Simulation summary

LiSn2F5 [Cc] was studied in r2SCAN + spin-orbit coupling, where its valence spin splitting equals 5 meV and its conduction spin splitting equals 37 meV. Within DFT-r2SCAN, Sr3Ac2UN6 [C2/m] is found to have a mean Bader basin volume (Sr) of 18.5 Å³, a mean Bader basin volume (Ac) of 23.0 Å³, a mean Bader basin volume (U) of 15.7 Å³ and a mean Bader basin volume (N) of 17.8 Å³. Within DFT-r2SCAN, Sr2Pd5Zn5 [Pmmm] is found to have a volume of 18.3 Å³ per atom. Within DFT-r2SCAN, Ta3NbMn8 [P3m1] is found to have a resistivity times mean free path along worst axis of 30.1 ×10⁻¹⁶ Ω m². Within DFT-r2SCAN, ScCuSi [P21/m] is found to have a volume of 15.5 Å³ per atom. FeTaSe2 [P21/c] was studied in r2SCAN+rVV10, where its mean Bader charge (Fe) equals 0.27 e, its mean Bader charge (Ta) equals 1.32 e and its mean Bader charge (Se) equals -0.80 e. Within r2SCAN+rVV10, RbGeAt3 [P21/m] is found to have a volume of 43.4 Å³ per atom. Hg5In4Cl4 [C2/m] was studied in r2SCAN+rVV10, where its formation energy equals -0.57 eV per atom. CrZn4 [I4/m] was studied in DFT-r2SCAN, where its electrons per atom (filled shells, Cr 3d) equals 5.3, its band centre from the Fermi level (filled shells, Cr 3d) equals -2.04 eV, its electrons per atom (filled shells, Zn 3d) equals 10 and its band centre from the Fermi level (filled shells, Zn 3d) equals -7.76 eV. HfPd5Sn [P4/mmm] was studied in DFT-r2SCAN, where its interband ε2 (3 eV) equals 17 and its interband ε2 (5 eV) equals 7.9. Within r2SCAN+rVV10, KSr2InBr6 [R3] is found to have a hole mass (in the ab plane) of 7.8 m_e and a hole mass (along c) of 2.7 m_e. Cu3(SeO3)2F2 [C2/m] was studied in r2SCAN+U+rVV10, where its energy above hull equals 68 meV/atom and its density equals 4.72 g/cm³.